When interstitial H in α-Y2Si2O7 (space group P-1) is calculated with the study of a defect (r2SCAN, against HSE06's band edges), the defect formation energy (DFE) with EF at the center of the band gap, under defect-favoring growth conditions is 0.97 eV.

We ran r2SCAN+rVV10 on SnS2C2N2 (space group P-1) and found that its ρ is 2.87 g/cm3, its formation energy ΔEcp relative to the most competing phases is 357 meV per atom and its cohesive energy Ec is 4.81 eV/atom.

We ran r2SCAN on Hg2Ir2La5 (space group Cmce) and found that its E_f is -0.67 eV/atom.

We ran HSE06 on HfNa2Cl6 (space group R-3) and found that its calculated direct band gap is 5.57 eV and its calculated band-gap energy (incl. SOC) is 5.45 eV.

We ran r2SCAN on the (110) face of In5AgS8 (space group Pmma) and found that its surface energy per unit area is 0.48 J m-2.

We ran r2SCAN on HfTi2C3 (space group P-3m1) and found that its bulk modulus B is 253 GPa.

When Zn2Sb2O7 (space group C2/c) is calculated with r2SCAN, the volume per atom is 14.2 A^3/atom.

We ran r2SCAN on Ti3MgN4 (space group Cmmm) (remark: 100% if the elements aren't told apart) and found that its surface area fraction of the dominant form on the equilibrium crystal shape is 66 %.

We ran r2SCAN on Au3Pu (space group Cmcm) and found that its magnetic moment per atom is 0.00 μB per atom.

We ran r2SCAN on ordered Mg0.75Zn0.25Se (space group P-43m) and found that its E_f is -1.30 eV/atom.

When In2AlN3 (space group Cmc21) is calculated with r2SCAN, the ρ is 6.09 g/cm3, the formation energy ΔEcp relative to the most competing phases is 12 meV per atom and the cohesive energy Ec is 4.39 eV/atom.

When VSr23Ba8O32 (space group P4/mmm) is calculated with r2SCAN, the G-modulus is 51 GPa and the E-modulus is 128 GPa.